Calculated properties

When rhombohedral ScTi4Ni4CuSn5 (space group R3m, No. 160) (temperature: 300) is calculated with Boltzmann equation in r2SCAN, the directionally averaged lattice contribution to the thermal conductivity at room temperature (DFT, r2SCAN) is 11.2 W/mK, the κ_lat along the lowest-conductivity axis (T = 300 K, BTE, r²SCAN) is 9.93 W/mK, the κph anisotropy ratio (max/min, 300 K, r2SCAN-BTE) is 1.20, the mean phonon Γ/ω at room temperature (r2SCAN BTE) is 0.59 % and the proportion of κL due to wave-like phonon tunnelling at room temperature (Boltzmann equation, r2SCAN) is 1.97 %.
When tetragonal Zn4CoS5 (space group I-4, No. 82) (temperature: 300) is calculated with Boltzmann equation in r2SCAN (remark: without scattering by spins), the directionally averaged lattice contribution to the thermal conductivity at room temperature (DFT, r2SCAN) is 36.0 W/mK, the κ_lat along the lowest-conductivity axis (T = 300 K, BTE, r²SCAN) is 34.78 W/mK and the κph anisotropy ratio (max/min, 300 K, r2SCAN-BTE) is 1.05.
We ran Boltzmann equation in r2SCAN on monoclinic K2SeS4 (space group C2/c, No. 15) (temperature: 300) and found that its directionally averaged lattice contribution to the thermal conductivity at room temperature (DFT, r2SCAN) is 0.65 W/mK, its κ_lat along the lowest-conductivity axis (T = 300 K, BTE, r²SCAN) is 0.55 W/mK, its κph anisotropy ratio (max/min, 300 K, r2SCAN-BTE) is 1.54, its mean phonon Γ/ω at room temperature (r2SCAN BTE) is 7.75 % and its proportion of κL due to wave-like phonon tunnelling at room temperature (Boltzmann equation, r2SCAN) is 31.16 %.
When cubic K8Ni3H12Br2 (space group Pm-3m, No. 221) (temperature: 300) is calculated with Boltzmann equation in r2SCAN, the directionally averaged lattice contribution to the thermal conductivity at room temperature (DFT, r2SCAN) is 1.23 W/mK, the κ_lat along the lowest-conductivity axis (T = 300 K, BTE, r²SCAN) is 1.23 W/mK, the κph anisotropy ratio (max/min, 300 K, r2SCAN-BTE) is 1.00, the mean phonon Γ/ω at room temperature (r2SCAN BTE) is 7.70 % and the proportion of κL due to wave-like phonon tunnelling at room temperature (Boltzmann equation, r2SCAN) is 23.00 %.